DFT results

## Mn2Ti3SnO12 [C2/m]
r2SCAN+U results
net moment: 0.00 μB per atom